hydroxylated (101) face of α-cristobalite (SiO₂) bearing 4.9 Q³ silanols per nm², etch step (*O)3SiF + Cl2(g) → (*O)2SiClF + *OCl (Cl2 breaking the Si-O back bond), 1.63 nm² cell
functional: RPBE//r2SCAN+rVV10
remark: not checked against measurements
reactant adsorption energy (negative if bound): 0.08 eV
E(product) − E(separated reactants): 2.79 eV
relative energy of the product at the best site found (separated reactants as zero): 2.57 eV